DFT results

[PW91] Hf3NbO8 (space group P-4m2), +2% biaxial strain in the (001) plane (remark: doubtful: the average over energy may be far from the value at the Fermi level itself, and can even change the other way): density of states within about 0.4 eV of the Fermi level = 0.253 states/eV per atom
[revPBE+D3] Ga₆PAs₅ (space group P3m1): hole mass (harmonic mean over directions) = 0.117 m_e